First-principles data

MgRhCoSi in #216 by PBEsol => lowest zone-centre optic mode frequency (negative when imaginary) 209.6 cm⁻¹
Sn<sub>3</sub>GeS<sub>3</sub>Se<sub>5</sub> in #6 by HSE06+D3(BJ) => theoretical widest gap in the density of states around E<sub>F</sub> 1.085 eV, theoretical HOMO-LUMO energy gap ΔE<sub>HL</sub> 1.085 eV
Hf<sub>6</sub>NiPd<sub>5</sub>Ga<sub>6</sub> in #174, near configuration by TM (remark: doubtful: it includes the strain energy of another functional's geometry) => energy of the pair relative to the two isolated defects -0.087 eV
(001)-oriented BaPtGa surface in #198, thickness t = 6.8 Å by TM (remark: doubtful: it includes the strain energy of another functional's geometry) => surface energy per unit area 0.91 J/m2
(100)-oriented HfNbN<sub>2</sub> surface in #57, thickness t = 12.2 Å by HISS+SOC (remark: doubtful: it includes the strain energy of another functional's geometry) => surface energy per unit area 2.63 J/m2
Co<sub>5</sub>Al<sub>3</sub>Ga<sub>3</sub> in #44 by r2SCAN (remark: doubtful) => mixing enthalpy with respect to Immm Co<sub>5</sub>Ga<sub>6</sub> and Immm Co<sub>5</sub>Al<sub>6</sub> -5.986 meV/atom
Zr<sub>3</sub>TiS<sub>4</sub>Se<sub>4</sub> in #8 by vdW-DF-C09 (remark: doubtful: it includes the strain energy of another functional's geometry) => mixing enthalpy with respect to P63mc ZrSSe and P63mc TiSSe 14.20 meV/atom
Cs<sub>2</sub>WSBr<sub>5</sub> in #107 by r2SCAN (remark: doubtful: the average over energy may be far from the value at the Fermi level itself, and can even change the other way) => DOS within ~0.4 eV of E<sub>F</sub> 0.342 states/eV per atom
eta-Ti<sub>3</sub>Cu<sub>3</sub>O, Cd-on-Ti substitution, site fraction 1/12 by r2SCAN => unit-cell edge length a 11.22 Å, average nearest-neighbor distance at the 2-coordinate dopant site 2.486 Å, relative variation of the volume per atom 1.676 %
(11-20)-oriented Mn<sub>2</sub>AuC surface in #166, thickness t = 7.2 Å by HSE06 => DOS within ~0.2 eV of E<sub>F</sub> 0.301 states/eV per atom, spin polarisation in the vicinity of the Fermi level -1.73 %, maximum spin magnetic moment on a single atom 3.465 Bohr magnetons
La<sub>5</sub>NS<sub>4</sub> in #12, Gd-on-La substitution (site 2 of 3), site fraction 1/15 by PBEsol => DOS within ~0.4 eV of E<sub>F</sub> 0.459 states/eV per atom, spin polarisation in the vicinity of the Fermi level -3.57 %, total magnetic moment per cell 6.903 Bohr magnetons, maximum spin magnetic moment on a single atom 6.881 Bohr magnetons
BiSb<sub>5</sub>Te<sub>9</sub> in #156 by HSE06+D3(BJ) => theoretical widest gap in the density of states around E<sub>F</sub> 0.504 eV, theoretical HOMO-LUMO energy gap ΔE<sub>HL</sub> 0.504 eV